Simulation summary

N on O's site in a stack of monoclinic HfO2(010) between W(110) electrodes, 9.8 Å from the electrode's outer plane at interface 1, in the monoclinic HfO2, at a site bonded to 3 Hf, 9.4×10¹³ per cm² by LAK (remark: one site in one model; not checked against measurements) → formation energy at the electrode's Fermi level (against N2 molecules and O2 molecules) 3.84 eV
interstitial O in a heterostructure of monoclinic HfO2(001) between TiN(111) electrodes, interface 1, 0.9 Å from the electrode's surface plane, 6.3×10¹³ /cm² by hybrid DFT (HSE06) (remark: one site in one model; far spins add noise; not checked against measurements) → formation energy at the electrode's Fermi level (against O2 molecules) -5.06 eV